Relaxed structures from a DFT study of interstitial Li in Al7BN8 (Cm)

They can include metastable forms and reference structures, such as a clean host or a free molecule. Learned potentials proposed many of the starting structures, and made any amorphous part.

A periodic cell (Al105B15LiN120, atomic moments summing to 0.5 μB), relaxed in r2SCAN with forces of up to 0.15 eV/Å left:
241
Lattice="9.7746 -9.1373 5.2844 -9.7746 -9.1373 -5.2844 4.8652 -9.1373 -10.5552" pbc="T T T"
Al 0.075 -22.842 -13.14
Al 0.06 -19.774 -13.137
N -1.856 -19.657 -13.083
N -1.86 -16.871 -13.085
Al 0.059 -16.758 -13.141
Al -4.83 -16.732 -13.138
Al 0.044 -13.691 -13.143
N 0.81 -21.309 -12.29
B -2.443 -18.263 -12.281
N 0.651 -18.267 -12.267
N -4.238 -15.225 -12.271
Al -2.396 -15.228 -12.26
N 0.798 -15.22 -12.307
N 2.97 -15.169 -10.794
N 2.959 -21.304 -10.666
N -1.907 -18.269 -10.679
N -1.917 -12.186 -10.681
Al 4.857 -21.315 -10.556
Al -4.897 -15.234 -10.555
Al -0.016 -12.185 -10.556
N 3.114 -24.359 -10.531
Al 0.115 -21.317 -10.536
Al -0.005 -18.267 -10.549
N 3.132 -18.248 -10.514
N -1.749 -15.233 -10.536
Al 0.128 -15.23 -10.537
N 3.117 -12.161 -10.544
Al 2.525 -16.671 -9.723
N 5.598 -16.705 -9.742
Al 2.498 -13.659 -9.652
N 5.479 -25.909 -9.633
Al 2.48 -22.868 -9.634
N 5.47 -22.813 -9.629
N 0.591 -19.771 -9.619
N 5.475 -19.816 -9.634
Al 2.469 -19.747 -9.63
N 0.639 -16.776 -9.629
N -4.269 -16.728 -9.636
Al -2.387 -16.721 -9.639
N -4.263 -13.744 -9.633
Al -2.387 -13.745 -9.643
N 0.613 -13.681 -9.638
N 5.479 -13.728 -9.632
N 0.587 -10.677 -9.643
Al 2.474 -10.676 -9.647
N 5.484 -10.627 -9.634
N 3.309 -16.285 -8.129
Al 5.133 -16.546 -7.985
Al -0.01 -19.875 -7.862
Al 4.967 -19.806 -7.857
Al 9.818 -16.736 -7.854
Al -4.811 -13.7 -7.859
Al 0.076 -13.72 -7.858
Al 4.928 -13.649 -7.859
Al -4.827 -10.68 -7.866
Al 0.058 -10.644 -7.861
Al 4.941 -10.648 -7.857
N 3.02 -22.986 -7.786
Al 4.935 -22.858 -7.849
N 7.902 -22.713 -7.798
N 7.878 -19.909 -7.792
Al 9.806 -19.802 -7.847
N 3.015 -19.741 -7.763
Al 0.121 -16.771 -7.843
N -1.817 -16.643 -7.795
N 7.903 -16.627 -7.819
N -1.839 -13.835 -7.798
N 7.939 -13.807 -7.794
N 3.017 -13.433 -7.788
N -6.745 -10.803 -7.799
N 3.024 -10.735 -7.806
N -1.859 -10.533 -7.809
N 3.027 -7.481 -7.8
Li 3.433 -17.862 -7.259
N 0.609 -21.37 -6.996
N 5.696 -21.32 -7.002
B 7.323 -21.324 -6.99
N 10.401 -21.316 -6.993
N 0.742 -18.386 -6.953
N 10.566 -18.268 -7.011
N 5.439 -18.189 -7.041
Al 7.332 -18.249 -6.998
N -4.049 -15.235 -7.023
B -2.419 -15.234 -7
N 0.681 -15.237 -6.995
N 10.416 -15.225 -6.993
Al 2.526 -15.093 -7.027
N 5.777 -15.127 -6.989
B 7.353 -15.139 -6.971
B -7.32 -12.187 -6.996
N -4.227 -12.185 -6.999
Al -2.385 -12.184 -6.985
N 0.804 -12.168 -7.019
N 5.54 -12.152 -6.993
Al 7.38 -12.162 -6.981
B 2.449 -12.14 -7.017
N -4.079 -9.14 -7.03
B -2.445 -9.141 -7.009
N 0.643 -9.135 -6.996
Al 2.484 -9.117 -6.979
N 5.702 -9.123 -7.011
Al 2.453 -21.373 -6.928
B 2.106 -19.029 -6.57
N 2.965 -18.337 -5.361
N 12.732 -18.263 -5.396
N -1.903 -15.232 -5.399
N 7.874 -15.211 -5.387
N -6.79 -12.181 -5.398
N 2.968 -12.167 -5.395
N -1.917 -9.138 -5.411
N 2.976 -6.108 -5.395
Al 4.889 -18.281 -5.254
N 7.982 -18.267 -5.272
Al 9.87 -18.269 -5.26
Al 14.633 -18.269 -5.266
Al -0.002 -15.235 -5.285
N 3.128 -15.23 -5.278
Al 5.006 -15.217 -5.266
Al 9.765 -15.223 -5.273
Al -4.889 -12.181 -5.281
N -1.75 -12.178 -5.258
Al 0.128 -12.179 -5.262
Al 4.866 -12.171 -5.281
N 8.013 -12.175 -5.253
N -6.64 -9.135 -5.27
Al -4.762 -9.137 -5.267
Al -0.017 -9.139 -5.282
N 3.129 -9.133 -5.256
Al 5.005 -9.13 -5.256
Al 0.116 -6.098 -5.261
N 3.148 -21.377 -5.222
Al 5.011 -21.34 -5.241
Al 0.043 -18.305 -5.202
Al 2.446 -19.897 -4.352
N 5.5 -19.78 -4.363
Al 7.379 -19.768 -4.368
Al -2.409 -16.777 -4.36
N 5.483 -16.77 -4.365
Al 7.371 -16.771 -4.37
N 0.594 -16.745 -4.364
Al 2.471 -16.726 -4.389
N 10.365 -16.727 -4.356
Al 12.249 -16.715 -4.359
N -4.256 -13.673 -4.362
Al -2.379 -13.669 -4.368
N 0.609 -13.734 -4.363
Al 2.492 -13.734 -4.374
N 5.483 -13.672 -4.359
Al 7.364 -13.663 -4.364
N 10.375 -13.728 -4.353
N -4.274 -10.681 -4.362
Al -2.393 -10.689 -4.368
N 5.486 -10.679 -4.36
Al 7.36 -10.686 -4.374
Al -7.275 -10.623 -4.372
N 0.605 -10.633 -4.36
Al 2.487 -10.623 -4.367
Al 2.485 -7.651 -4.364
Al -7.279 -7.647 -4.374
N -4.279 -7.59 -4.368
Al -2.397 -7.584 -4.377
N 0.605 -7.645 -4.365
N 0.608 -4.552 -4.364
N 0.558 -19.85 -4.318
Al 2.488 -4.572 -4.347
Al 0.065 -16.764 -2.577
Al 9.828 -16.769 -2.577
Al 4.94 -16.742 -2.583
Al 0.072 -13.692 -2.583
Al 4.943 -13.72 -2.582
Al 9.815 -13.729 -2.582
Al 0.073 -10.669 -2.582
Al 4.952 -10.649 -2.582
Al 0.074 -7.6 -2.587
Al 4.958 -7.626 -2.579
N -1.855 -4.665 -2.563
Al 0.063 -4.572 -2.592
N -1.852 -16.871 -2.522
N 7.91 -16.879 -2.528
N 3.024 -16.632 -2.54
N 3.028 -13.835 -2.526
N -1.844 -13.574 -2.519
N 7.898 -13.591 -2.524
N -1.844 -10.777 -2.519
N 7.878 -10.803 -2.525
N 3.036 -10.537 -2.526
N 3.042 -7.741 -2.522
N -1.844 -7.486 -2.542
N 3.046 -4.45 -2.514
B -2.424 -6.056 -1.753
N 0.651 -18.275 -1.712
Al 2.493 -18.282 -1.712
Al -2.383 -15.223 -1.704
N 0.814 -15.23 -1.739
B 2.443 -15.23 -1.726
N 5.528 -15.234 -1.719
Al 7.369 -15.236 -1.706
N 10.582 -15.244 -1.732
B 12.219 -15.239 -1.716
B -2.428 -12.17 -1.716
N 0.655 -12.182 -1.715
Al 2.496 -12.184 -1.709
N 5.684 -12.188 -1.735
B 7.309 -12.191 -1.719
Al -2.372 -9.124 -1.699
N 0.827 -9.14 -1.748
B 2.46 -9.144 -1.728
N 5.544 -9.138 -1.72
Al 7.381 -9.142 -1.7
N 0.667 -6.08 -1.744
Al 2.504 -6.09 -1.707
N 0.82 -3.052 -1.727
Al -2.396 -3.04 -1.711
N 2.971 -15.231 -0.126
N 7.839 -12.184 -0.126
N 3.006 -9.156 -0.141
Al 0.126 -15.225 0.023
Al 4.87 -15.233 -0.002
N 8.012 -15.23 0.016
N 3.123 -12.188 0.021
Al 4.998 -12.188 0.022
Al 9.736 -12.199 0.01
Al 0.152 -9.122 0.013
Al 4.896 -9.146 -0.004
N 7.967 -9.144 0.044
Al 0.004 -6.076 -0.031
N 3.17 -6.066 0.007
Al 5.037 -6.078 0.017
Al 0.128 -3.039 0.025
Al 2.487 -13.676 0.913
N 5.484 -13.735 0.916
Al 7.364 -13.738 0.897
Al 2.498 -10.691 0.905
N 5.479 -10.644 0.931
Al 7.356 -10.641 0.93
Al 2.577 -7.584 0.861
N 5.487 -7.636 0.921
Al 2.503 -4.598 0.915
Al 9.821 -10.657 2.737
N 7.909 -10.526 2.77
B 7.333 -9.134 3.567

A periodic cell (Al42B6LiN48, charge +1), relaxed in r2SCAN with forces of up to 0.12 eV/Å left:
97
Lattice="9.7657 0 0.0055 4.8829 -9.1373 0.0027 -0.0177 0 -10.5579" pbc="T T T"
N 8 -9.126 -10.518
Al 9.881 -9.122 -10.536
Al 5.046 -6.112 -10.549
Al 4.934 -2.989 -10.512
N 7.96 -3.049 -10.538
Al 9.823 -3.041 -10.49
Al 12.264 -7.577 -9.674
N 5.47 -4.538 -9.654
N 5.487 -7.65 -9.644
Al 7.37 -7.641 -9.624
N 10.383 -7.582 -9.644
Al 7.364 -4.551 -9.638
N 10.344 -4.59 -9.634
Al 12.195 -4.616 -9.583
N 5.494 -1.513 -9.622
Al 7.372 -1.54 -9.634
N 10.353 -1.498 -9.618
Al 2.461 -1.428 -9.572
Al 4.947 -7.621 -7.869
Al 9.835 -7.636 -7.861
Al 4.951 -4.59 -7.865
N 7.917 -7.762 -7.793
N 12.798 -7.511 -7.844
N 3.037 -4.695 -7.814
Al 9.819 -4.573 -7.842
N 7.909 -4.455 -7.804
N 7.914 -1.666 -7.804
Al 4.955 -1.513 -7.842
Al 9.823 -1.547 -7.836
N 3.038 -1.405 -7.772
N 5.545 -6.111 -7.03
Al 7.382 -6.11 -6.986
N 10.584 -6.106 -7.03
B 12.219 -6.147 -7.015
Al 2.502 -3.062 -6.966
N 5.703 -3.05 -7.031
B 7.338 -3.055 -7.005
N 10.429 -3.061 -6.992
N 0.817 -0.012 -7.016
B 2.446 -0.013 -6.983
N 5.536 -0.004 -6.988
Al 7.375 -0.013 -6.998
N 12.743 -6.156 -5.504
N 7.885 -3.05 -5.42
N 2.97 -0.027 -5.381
Al 4.878 -6.118 -5.319
N 8.048 -6.127 -5.273
Al 9.914 -6.119 -5.264
Al 5.021 -3.072 -5.273
Al 9.776 -3.059 -5.275
Al 0.124 -0.017 -5.264
Al 4.873 -0.015 -5.272
N 8.017 -0.041 -5.276
N 3.139 -3.084 -5.232
N 5.6 -4.623 -4.471
N 10.396 -7.66 -4.356
Al 12.274 -7.684 -4.395
N 5.485 -7.6 -4.363
Al 7.373 -7.593 -4.374
Al 2.525 -4.65 -4.432
Al 7.451 -4.616 -4.415
N 10.4 -4.56 -4.353
Al 2.476 -1.588 -4.361
Al 7.358 -1.521 -4.382
N 10.371 -1.562 -4.342
N 5.466 -1.527 -4.346
N 3.263 -5.014 -2.815
Al 5.093 -4.725 -2.741
Al 4.934 -7.649 -2.592
Al 9.838 -7.641 -2.592
Al 9.885 -4.593 -2.575
Al 4.939 -1.587 -2.569
Al 9.776 -1.491 -2.593
N 12.788 -7.926 -2.532
N 7.939 -7.496 -2.53
N 7.949 -4.711 -2.532
N 2.987 -1.63 -2.454
N 7.876 -1.475 -2.522
Al 12.254 -6.314 -1.795
B 7.331 -0.075 -1.752
Al 7.366 -9.064 -1.677
N 5.779 -6.154 -1.74
B 7.371 -6.131 -1.716
N 10.432 -6.125 -1.719
N 5.458 -3.161 -1.73
Al 7.345 -3.11 -1.712
N 10.596 -2.98 -1.685
N 5.684 -0.055 -1.738
N 0.651 -0.013 -1.719
B 2.271 -2.581 -1.497
Li 3.525 -4.368 -1.151
N 7.878 -6.1 -0.11
N 2.953 -2.96 -0.114
N 7.866 -0.013 -0.128
Al 9.768 -6.1 -0.001
N 12.914 -6.037 -0.046
Al 9.757 -0.005 0.003

A periodic cell (Al42B6LiN48, charge -1), relaxed in r2SCAN with forces of up to 0.24 eV/Å left:
97
Lattice="9.7657 0 0.0055 4.8829 -9.1373 0.0027 -0.0177 0 -10.5579" pbc="T T T"
Al 9.841 -9.123 -10.515
Al 4.958 -6.1 -10.518
Al 9.751 -6.069 -10.537
N 12.846 -6.008 -10.512
Al 4.881 -3.038 -10.51
Al 9.702 -2.995 -10.466
N 3.093 -0.059 -10.507
Al -0.004 -0.018 -10.548
N 7.866 -3.039 -10.437
N 10.408 -4.54 -9.672
Al 7.35 -7.679 -9.634
N 5.463 -7.643 -9.632
N 10.35 -7.572 -9.631
Al 12.236 -7.543 -9.625
N 5.453 -4.578 -9.622
Al 7.315 -4.564 -9.602
Al 2.535 -1.659 -9.561
N 5.458 -1.507 -9.622
Al 7.315 -1.518 -9.596
N 10.363 -1.506 -9.62
Al 2.612 -4.408 -9.46
Al 9.866 -4.562 -7.863
Al 4.849 -1.536 -7.86
N 7.891 -7.683 -7.797
Al 4.923 -7.594 -7.846
Al 9.799 -7.637 -7.849
N 12.779 -7.552 -7.788
Al 4.864 -4.554 -7.846
N 7.927 -4.444 -7.788
N 7.915 -1.657 -7.775
Al 9.851 -1.519 -7.836
N 2.985 -4.91 -7.653
N 2.973 -1.195 -7.691
Al 2.541 -3.037 -7.18
N 5.667 -9.098 -6.989
B 7.317 -9.076 -6.974
B 12.201 -6.167 -6.956
N 5.519 -6.076 -6.99
Al 7.361 -6.07 -6.979
N 10.552 -6.13 -7.002
N 5.71 -3.044 -7.014
B 7.333 -3.041 -7.011
N 10.433 -3.045 -7.001
N 5.514 -0.015 -6.994
Al 7.356 -0.03 -6.972
N 7.848 -9.095 -5.352
N 7.872 -3.053 -5.384
Al 9.739 -9.131 -5.277
Al 4.852 -6.106 -5.279
Al 9.875 -6.107 -5.263
N 12.725 -6.146 -5.333
N 3.117 -3.046 -5.341
Al 4.985 -3.043 -5.282
Al 9.776 -3.048 -5.291
Al 4.999 -9.13 -5.247
N 8 -6.098 -5.247
N 8.006 -0.004 -5.245
N 5.474 -4.593 -4.386
Al 7.338 -4.608 -4.403
N 10.364 -4.557 -4.366
Al 2.484 -4.533 -4.435
Al 2.491 -1.557 -4.445
N 5.503 -1.499 -4.39
Al 7.369 -1.498 -4.387
Al 12.242 -7.671 -4.341
N 5.488 -7.586 -4.336
Al 7.367 -7.577 -4.337
N 10.362 -7.644 -4.329
N 10.372 -1.548 -4.345
Al 4.964 -7.661 -2.568
Al 9.829 -7.58 -2.554
Al 5.067 -4.573 -2.588
Al 9.666 -4.611 -2.648
N 3.102 -4.415 -2.587
N 3.145 -1.653 -2.624
Al 5.093 -1.507 -2.597
Al 9.746 -1.522 -2.581
N 12.813 -7.759 -2.507
N 7.913 -7.513 -2.486
N 7.797 -4.78 -2.549
N 7.835 -1.34 -2.53
B 3.044 -2.986 -1.901
N 10.578 -9.096 -1.708
B 12.207 -9.136 -1.699
N 5.674 -6.133 -1.713
B 7.308 -6.127 -1.711
Al 12.33 -6.148 -1.714
N 10.46 -6.028 -1.723
Al 7.49 -3.055 -1.679
N 10.003 -3.089 -1.723
N 5.594 -3.044 -1.707
Al 2.513 -0.062 -1.683
N 0.668 -0.044 -1.724
Li 11.363 -4.226 -1.018
N 3.038 -3.018 -0.428
N 12.749 -9.12 -0.108
N 7.864 -6.099 -0.113

A periodic cell (Al42B6LiN48, charge -3), relaxed in r2SCAN with forces of up to 0.26 eV/Å left:
97
Lattice="9.7657 0 0.0055 4.8829 -9.1373 0.0027 -0.0177 0 -10.5579" pbc="T T T"
Al 4.867 -9.125 -10.531
N 7.964 -9.082 -10.462
Al 4.953 -6.135 -10.495
Al 4.876 -3.054 -10.536
N 7.953 -3.122 -10.515
Al 9.841 -3.036 -10.523
Al 4.957 -0.007 -10.51
Al 12.235 -7.59 -9.68
Al 2.469 -4.582 -9.685
N 5.541 -4.579 -9.66
N 10.35 -4.579 -9.653
N 5.498 -7.639 -9.601
N 10.36 -7.599 -9.648
N 5.47 -1.552 -9.611
Al 7.354 -1.591 -9.599
Al 2.468 -1.459 -9.577
N 10.345 -1.496 -9.606
Al 7.422 -7.493 -9.481
Al 7.477 -4.734 -9.42
Al 9.751 -7.582 -7.868
N 12.802 -7.479 -7.86
N 3.046 -4.678 -7.871
Al 4.977 -4.57 -7.855
Al 9.766 -4.579 -7.862
Al 4.963 -7.6 -7.824
N 7.901 -1.561 -7.775
Al 4.927 -1.488 -7.827
Al 9.81 -1.537 -7.822
N 3.02 -1.449 -7.748
N 7.873 -7.94 -7.649
N 7.887 -4.21 -7.646
Al 7.43 -6.083 -7.12
B 12.229 -6.089 -7.072
N 10.408 -9.098 -6.984
Al 12.25 -9.058 -6.963
N 5.552 -6.08 -6.975
N 10.574 -6.085 -7.041
Al 2.496 -3.1 -6.954
N 10.42 -3.062 -6.989
N 5.671 -2.996 -6.998
N 0.79 -0.031 -6.978
B 7.355 -2.937 -6.939
B 2.458 -0.067 -6.931
N 12.731 -6.082 -5.608
N 7.871 -2.924 -5.399
Al 9.77 -9.113 -5.252
N 8.024 -6.063 -5.289
Al 9.911 -6.07 -5.265
Al 9.774 -3.047 -5.258
N 2.986 -0.05 -5.334
Al 4.986 -9.136 -5.239
N 12.88 -9.048 -5.219
Al 4.838 -6.074 -5.234
N 3.131 -3.085 -5.212
Al 5.002 -3.023 -5.249
N 5.51 -7.605 -4.367
Al 7.372 -7.578 -4.414
N 5.537 -4.554 -4.386
Al 7.411 -4.508 -4.411
N 10.443 -4.542 -4.374
N 10.386 -7.612 -4.342
Al 12.315 -7.473 -4.29
Al 2.575 -4.671 -4.296
Al 2.491 -1.589 -4.322
N 5.491 -1.48 -4.325
N 10.371 -1.543 -4.326
Al 7.375 -1.415 -4.346
Al 4.824 -4.652 -2.669
N 8.049 -4.278 -2.712
Al 4.806 -7.569 -2.63
N 7.917 -7.582 -2.551
Al 9.88 -7.599 -2.561
Al 9.867 -4.493 -2.603
Al 9.83 -1.466 -2.556
N 3.034 -1.604 -2.475
Al 4.937 -1.567 -2.549
N 7.919 -1.283 -2.503
N 12.703 -7.877 -2.393
N 2.979 -4.216 -2.388
Al 12.32 -6.049 -1.87
Al 7.446 -2.863 -1.761
N 5.516 -9.078 -1.709
N 5.745 -6.183 -1.713
N 10.429 -6.048 -1.739
N 5.568 -3.119 -1.715
B 2.454 -2.958 -1.658
N 10.584 -2.962 -1.687
N 5.658 -0.035 -1.697
B 7.328 -0.013 -1.681
B 7.252 -6.58 -1.635
Al 2.473 -0.026 -1.649
Li 6.762 -4.717 -1.062
N 7.87 -6.154 -0.373
N 2.996 -2.984 -0.054
N 7.863 -0.045 -0.071
Al 9.746 -6.094 -0.011
N 12.884 -6.083 -0.031

A periodic cell (Al42B6LiN48, charge -3), relaxed in r2SCAN with forces of up to 0.28 eV/Å left:
97
Lattice="9.7657 0 0.0055 4.8829 -9.1373 0.0027 -0.0177 0 -10.5579" pbc="T T T"
Al 4.91 -9.118 -10.544
N 7.987 -9.086 -10.51
Al 4.937 -6.084 -10.489
Al 9.721 -6.099 -10.544
Al 4.879 -3.07 -10.534
N 7.968 -3.12 -10.466
Al 9.842 -3.033 -10.507
Al 4.975 -0.031 -10.523
N 10.365 -7.614 -9.668
Al 12.25 -7.615 -9.687
Al 2.479 -4.595 -9.698
N 10.371 -4.582 -9.671
N 5.502 -7.615 -9.632
Al 7.415 -7.489 -9.566
N 5.508 -4.565 -9.608
N 5.486 -1.568 -9.609
Al 7.368 -1.597 -9.573
Al 2.489 -1.47 -9.624
N 10.368 -1.495 -9.616
Al 7.43 -4.69 -9.465
Al 9.769 -7.609 -7.888
N 12.818 -7.502 -7.868
N 3.045 -4.697 -7.881
Al 9.763 -4.597 -7.885
Al 4.98 -7.613 -7.847
Al 4.971 -4.585 -7.829
Al 9.826 -1.55 -7.832
N 3.032 -1.482 -7.802
Al 4.938 -1.513 -7.836
N 7.886 -7.942 -7.719
N 7.916 -1.601 -7.744
N 7.885 -4.245 -7.641
Al 7.445 -6.109 -7.137
N 10.584 -6.095 -7.066
B 12.251 -6.094 -7.093
N 10.429 -9.123 -7.011
Al 12.271 -9.082 -6.951
N 5.574 -6.101 -6.977
Al 2.498 -3.114 -6.974
N 10.42 -3.083 -6.995
N 5.682 -3.015 -6.975
B 2.482 -0.099 -6.989
N 0.804 -0.042 -7.006
B 7.351 -2.978 -6.924
N 12.771 -6.081 -5.639
N 3.001 -0.121 -5.467
Al 9.784 -9.13 -5.28
N 8.047 -6.121 -5.292
Al 9.941 -6.113 -5.289
Al 9.78 -3.057 -5.265
N 7.875 -2.994 -5.323
Al 0.151 -0.02 -5.25
N 12.935 -9.098 -5.216
Al 4.872 -6.098 -5.242
N 3.126 -3.12 -5.224
Al 4.998 -3.035 -5.24
Al 7.452 -7.705 -4.466
N 10.546 -7.641 -4.459
N 5.57 -7.62 -4.36
N 5.513 -4.57 -4.364
Al 7.375 -4.607 -4.411
N 10.394 -4.565 -4.359
Al 12.417 -7.483 -4.328
Al 2.565 -4.708 -4.311
Al 2.514 -1.605 -4.336
N 10.397 -1.564 -4.33
N 5.493 -1.486 -4.321
Al 7.391 -1.446 -4.312
N 8.292 -8.076 -2.884
Al 10.145 -7.847 -2.685
Al 4.867 -7.546 -2.618
Al 4.784 -4.571 -2.635
Al 9.958 -4.529 -2.572
Al 9.857 -1.473 -2.553
N 7.877 -4.643 -2.522
N 3.002 -1.709 -2.465
Al 4.906 -1.566 -2.549
N 7.959 -1.458 -2.473
N 12.736 -7.975 -2.389
N 2.919 -4.283 -2.41
Li 8.556 -6.421 -2.226
Al 12.322 -6.127 -1.887
N 10.394 -6.165 -1.776
N 5.567 -9.06 -1.726
N 5.625 -5.974 -1.697
N 5.513 -3.091 -1.719
B 2.455 -2.997 -1.68
Al 7.359 -3.026 -1.655
N 10.547 -2.995 -1.683
N 5.778 -0.153 -1.658
Al 2.545 -0.024 -1.73
B 7.385 -0.13 -1.633
B 7.046 -5.585 -1.514
N 7.835 -6.13 -0.43
N 2.995 -3.012 -0.079
N 12.863 -6.107 -0.044
N 7.913 -0.079 -0.049

A periodic cell (Al42B6LiN48, charge -2, atomic moments summing to 0.5 μB), relaxed in r2SCAN with forces of up to 0.22 eV/Å left:
97
Lattice="9.7657 0 0.0055 4.8829 -9.1373 0.0027 -0.0177 0 -10.5579" pbc="T T T"
Al 4.867 -9.133 -10.53
Al 9.87 -9.134 -10.507
Al 4.972 -6.125 -10.495
Al 9.678 -6.089 -10.483
N 12.869 -6.084 -10.508
Al 4.906 -3.059 -10.526
N 7.98 -3.094 -10.545
Al 9.873 -3.05 -10.528
N 3.122 -0.014 -10.473
N 5.476 -7.652 -9.597
N 10.378 -7.601 -9.625
Al 12.241 -7.58 -9.608
Al 2.487 -4.589 -9.615
N 5.532 -4.575 -9.638
N 10.392 -4.563 -9.636
Al 7.367 -1.569 -9.62
Al 2.479 -1.503 -9.607
N 5.49 -1.549 -9.62
N 10.355 -1.505 -9.619
Al 7.396 -7.589 -9.542
Al 7.466 -4.698 -9.464
Al 9.724 -7.536 -7.867
Al 9.726 -4.622 -7.875
Al 4.973 -7.607 -7.819
N 12.815 -7.453 -7.774
N 3.063 -4.693 -7.784
Al 4.994 -4.555 -7.841
Al 9.805 -1.55 -7.835
N 3.011 -1.461 -7.774
Al 4.918 -1.471 -7.841
N 7.897 -1.54 -7.802
N 7.842 -7.941 -7.681
N 7.847 -4.185 -7.668
Al 7.465 -6.074 -7.143
N 10.387 -9.078 -6.99
Al 12.23 -9.07 -6.974
N 5.579 -6.079 -6.996
N 10.63 -6.08 -6.982
B 12.236 -6.08 -6.986
Al 2.473 -3.081 -6.964
N 10.397 -3.08 -6.998
N 5.655 -2.975 -6.994
B 7.323 -2.922 -6.961
B 2.43 -0.064 -6.957
N 0.78 -0.04 -6.98
N 12.785 -6.075 -5.378
N 7.842 -2.921 -5.427
N 2.959 -0.034 -5.353
Al 9.738 -9.11 -5.268
Al 4.917 -6.077 -5.287
Al 9.89 -6.067 -5.255
N 8.013 -6.049 -5.29
Al 9.742 -3.043 -5.277
N 12.873 -9.088 -5.24
N 3.122 -3.033 -5.229
Al 4.992 -3.009 -5.249
Al 0.099 0 -5.245
Al 7.369 -7.57 -4.413
Al 12.245 -7.6 -4.355
N 5.505 -4.566 -4.366
Al 2.514 -4.537 -4.362
Al 7.4 -4.488 -4.436
N 10.427 -4.534 -4.373
Al 7.36 -1.438 -4.353
N 5.483 -7.586 -4.348
N 10.369 -7.614 -4.342
Al 2.477 -1.555 -4.323
N 5.477 -1.468 -4.327
N 10.358 -1.548 -4.335
N 8.073 -4.126 -2.777
Al 4.896 -7.656 -2.58
N 7.922 -7.624 -2.601
Al 9.818 -7.573 -2.564
Al 4.951 -4.556 -2.603
Al 9.845 -4.49 -2.604
Al 4.936 -1.515 -2.551
Al 9.822 -1.521 -2.569
N 12.759 -7.675 -2.501
N 3.052 -4.438 -2.505
N 3.033 -1.662 -2.47
N 7.908 -1.196 -2.514
N 10.57 -9.106 -1.713
B 12.213 -9.061 -1.713
N 5.662 -6.158 -1.732
N 10.37 -6.037 -1.697
Al 12.223 -6.048 -1.669
B 2.477 -3.015 -1.683
N 5.579 -3.047 -1.704
N 10.637 -3.013 -1.705
Al 7.428 -2.779 -1.746
N 0.619 -0.023 -1.709
Al 2.465 -0.013 -1.637
B 7.137 -6.829 -1.5
Li 7.075 -4.859 -1.296
N 7.83 -6.216 -0.279
N 12.748 -9.125 -0.099
N 3.023 -3.048 -0.095

A periodic cell (Al42B6LiN48, charge +1), relaxed in HSE06:
97
Lattice="9.7657 0 0.0055 4.8829 -9.1373 0.0027 -0.0177 0 -10.5579" pbc="T T T"
Al 4.997 -6.086 -10.54
Al 4.855 -3.054 -10.55
N 7.991 -3.065 -10.517
Al 9.87 -3.068 -10.519
Al 4.945 -0.017 -10.496
N 5.462 -7.655 -9.672
Al 7.352 -7.649 -9.654
Al 12.229 -7.592 -9.661
Al 2.48 -4.608 -9.669
Al 2.463 -1.497 -9.658
N 10.343 -1.496 -9.661
N 10.357 -7.608 -9.639
Al 7.363 -4.559 -9.629
N 10.366 -4.606 -9.633
N 5.483 -4.547 -9.637
N 5.467 -1.56 -9.617
Al 7.343 -1.615 -9.574
Al 4.94 -7.603 -7.886
Al 9.835 -7.627 -7.854
Al 4.94 -4.581 -7.866
Al 9.825 -4.557 -7.858
Al 9.829 -1.537 -7.87
N 7.911 -7.752 -7.811
N 12.793 -7.506 -7.821
N 3.021 -4.685 -7.838
N 7.906 -4.434 -7.79
N 7.911 -1.66 -7.76
Al 4.936 -1.514 -7.84
N 3.019 -1.386 -7.814
N 0.82 -0.003 -7.055
Al 12.272 -9.131 -6.953
N 5.536 -6.096 -7.021
Al 7.373 -6.097 -6.991
N 10.58 -6.085 -7.029
B 12.214 -6.041 -7.032
N 5.697 -3.052 -7.011
B 7.323 -3.064 -6.992
Al 2.485 -3.043 -7.002
N 10.412 -3.041 -6.996
B 2.455 -0.004 -7.032
N 5.548 -0.001 -6.986
N 12.738 -6.025 -5.517
N 7.844 -3.061 -5.394
N 2.976 -0.011 -5.431
Al 5.066 -9.126 -5.304
Al 4.874 -6.095 -5.305
N 8.023 -6.081 -5.272
Al 9.886 -6.075 -5.272
Al 4.986 -3.06 -5.268
Al 9.748 -3.05 -5.282
N 3.117 -3.032 -5.275
Al 4.869 0 -5.285
N 12.905 -9.119 -5.175
Al 12.233 -7.488 -4.471
N 5.57 -7.587 -4.416
Al 7.43 -7.587 -4.395
N 10.369 -7.633 -4.363
N 5.477 -4.602 -4.356
Al 7.364 -4.62 -4.363
Al 2.5 -4.518 -4.378
N 10.384 -4.539 -4.358
Al 2.482 -1.547 -4.387
N 5.459 -1.507 -4.354
Al 7.309 -1.539 -4.402
N 10.344 -1.542 -4.346
Li 13.451 -9.017 -3.219
N 13.012 -7.286 -2.813
Al 9.879 -7.622 -2.571
Al 5.097 -7.42 -2.633
Al 9.859 -4.609 -2.581
Al 4.934 -4.537 -2.58
Al 4.894 -1.568 -2.588
N 7.946 -7.489 -2.525
N 7.95 -4.709 -2.518
N 3.025 -4.335 -2.51
N 2.991 -1.62 -2.529
Al 9.939 -1.589 -2.539
N 7.886 -1.427 -2.456
N 5.47 -9.082 -1.798
Al 7.35 -9.107 -1.725
N 10.453 -6.113 -1.713
N 5.789 -6.005 -1.704
B 7.38 -6.049 -1.692
Al 12.298 -6.013 -1.744
B 2.465 -3.053 -1.718
Al 7.371 -3.124 -1.675
N 10.596 -3.083 -1.706
N 5.539 -3.04 -1.712
N 5.716 -0.082 -1.692
B 7.168 -0.416 -1.465
N 7.886 -6.095 -0.119
N 2.979 -3.043 -0.132
N 7.82 -0.085 -0.132
Al 9.78 -6.102 0.001
N 12.905 -6.107 0.001
N 3.099 -0.005 0.001
Al 9.747 -0.007 -0.042
